| Formula | Symmetry | Theory | Centre of the most intense infrared absorption band [cm-1] | IR intensity of the most intense mode [km/mol] | ΣI_IR [km/mol] | Frequency of the highest polar LO mode [cm-1] |
|---|---|---|---|---|---|---|
| weberite-type O7TaY3 | C2221, no. 20 | DFT-r2SCAN | 304 | 1904 | 12095 | 894 |